Computed values

orthorhombic ordered InBr0.5I0.5 in Amm2 by rev-vdW-DF2 → formation enthalpy -0.79 eV/atom
α-aluminium oxide by LDA → calculated maximum gap around the Fermi energy 6.131 eV, calculated ε(lowest unoccupied) − ε(highest occupied) 6.131 eV [measured: band gap = 8.8 eV (α (sapphire))]
(110) tetragonal ordered Ba0.5Sr0.5O surface in P4/mmm, 8.2 Å thick film by WC → surface formation energy 0.53 J/m²
cubic germanium(IV) nitride (Ge3N4) in I-43d by r2SCAN+rVV10 (remark: doubtful: it includes the strain energy of another functional's geometry) → formation enthalpy -0.18 eV/atom [measured: Ge3N4 (phase not stated): formation enthalpy = -65.3 kJ/mol (298 K)]
monoclinic BaClF2IPb in Pm by PBE+D3(BJ) → cell volume per atom 25.4 Å³ per atom
(110) zinc-blende Si0.5Sn0.5 surface, H-capped slab of thickness 10.6 Å by PBEsol → slab thickness between the outermost non-H nuclei 8.422 Å, smallest separation between two non-hydrogen atoms 2.577 Å
trigonal CGe4Si in P3m1, neutral Si on the Ge site (site 3 of 4), supercell of 24 atoms by GFN1-xTB (tight binding) → average DOS within approximately ±0.4 eV of the Fermi level 0.154 states/eV per atom
hexagonal indium monosulfide (InS) in P63/mmc, two-dimensional crystal, 3L by PBE+D3(BJ) → cleavage energy 0.30 J/m²